Computed values

When a free-standing 0.81 nm diameter [100] nanowire of Al3Hf (I4/mmm) (D022 structure, 12 atoms per repeat, as Al9Hf3) is calculated with RPBE on rescaled r²SCAN geometries (remark: this method missed its lab check on elements' work functions), the work function is 3.80 eV. We ran rev-vdW-DF2 on the surface reaction CHCHCHCHCHO* + O* ⟶ CHCHCHCHCO* + OH* on the Pt(111) slab (remark: not checked against measurements) and found that its reaction energy with each species adsorbed separately is -0.50 eV. When the aqueous cleavage of the Si-N bond of SiF3-NHCH3 (a cluster model of SiCN) by F⁻ (3 further explicit waters, etchant at 1 mol/L, associative path) is calculated with DLPNO-CCSD(T)/CBS//B3LYP-D4 plus ωB97M-V/SMD solvation (remark: this method missed its lab check; the change with temperature is unreliable; ωB97M-V's Si-N barriers are far below those from measured etch rates), the lg(k/s⁻¹) per bond from Eyring theory at 80 °C and c(etchant) = 1 mol/L is 5.7. When a capacitor at V = 0 (film: wurtzite Zn<sub>0.67</sub>Mg<sub>0.33</sub>O (0001), both electrodes: TiC (111) with Ti termination) (thickness 8 cation planes, zigzag-ordered alloy, rock-salt TiC electrode strained to the film, single domain, plane 1 adjacent to the interface the polarization points away from) is calculated with r²SCAN+rVV10 (remark: not checked against measurements; the electrode is strained by up to 6.1%; an interface reacted), the DOS at the Fermi level in cation layer 7 is 0.053 per eV per cation and the DOS at the Fermi level in cation layer 8 is 0.070 per eV per cation. We ran r²SCAN+rVV10 on a shorted MIM capacitor with a wurtzite Al<sub>0.67</sub>Sc<sub>0.33</sub>N(0001) dielectric and Mo(110) electrodes (8 cation planes thick, ordered alloy with zigzag chains of the rarer cation, bcc Mo strained to fit the film, abrupt single-domain model, with Nb in place of the metal of the electrode's first plane at its top interface, polarized away from the top interface, planes counted from the interface that the polarization points away from) (remark: not checked against measurements) and found that its layer-resolved out-of-plane cation–anion polar shift (cation layer 1) is 0.59 Å, its layer-resolved out-of-plane cation–anion polar shift (cation layer 2) is 0.52 Å, its layer-resolved out-of-plane cation–anion polar shift (cation layer 3) is 0.52 Å, its layer-resolved out-of-plane cation–anion polar shift (cation layer 4) is 0.53 Å, its layer-resolved out-of-plane cation–anion polar shift (cation layer 5) is 0.53 Å and its layer-resolved out-of-plane cation–anion polar shift (cation layer 6) is 0.53 Å. When H<sub>2</sub> adsorbed on Mo(110) with a precoverage of 12.5 CO nm⁻² (slab area 1.12 × 10⁻¹⁴ cm² per cell) is calculated with rev-vdW-DF2 (remark: a rough estimate, and no saddle), the energy barrier for the molecule to penetrate the adlayer, relative to the gas phase is 1.17 eV. We ran r²SCAN with HSE06 band edges on interstitial Pt in alpha-quartz GeO2 (P3121) (in the growth that favours it most, with chemical potentials relative to the elements of 0 eV for Pt) (remark: a lower state may be missing; not checked against measurements) and found that its defect formation energy at the valence band maximum (q = +1) is 0.56 eV and its defect formation energy at the valence band maximum (q = 0) is 3.48 eV. When an O atom (bonded to 1 Ga and 2 Zn; 3.21 Å from the defect) (the higher in shift of 2 such) at two interstitial H from a split H2 (charge 0; as one H on metal and a hydroxyl; the metals nearest to either H are Zn at 1.7 Å, Zn at 1.7 Å, Zn at 2.3 Å, Ga at 2.4 Å and Ga at 2.6 Å) in amorphous InGaZnO<sub>4</sub> with a low mass density of 5.53 g cm⁻³ is calculated with r²SCAN (remark: not checked against measurements; a learned potential made the glass; with the core hole its sign may differ), the initial-state ΔBE(O 1s) vs. the O mean in the defect-free film is 0.00 eV and the initial-state contribution to the O 1s binding energy shift, referenced to the same atom with no defect present is 0.32 eV.